Calculated properties

GeIrTe (P2$_1$/c), holes in the valence band; HSE06 + SOC; maximum power factor per unit relaxation time (PF/τ) for Seebeck magnitudes ≥ 100 μV/K at 300 K: 16 ×10¹⁰ W/(m K² s)
BTe (R$\bar{3}$m), holes in the valence band; HSE06 + SOC; (S²σ/τ)_max at T = 300 K: 8.8 ×10¹⁰ W/(m K² s); (S²σ/τ)_max at T = 600 K: 20 ×10¹⁰ W/(m K² s); (S²σ/τ)_max at T = 900 K: 30 ×10¹⁰ W/(m K² s)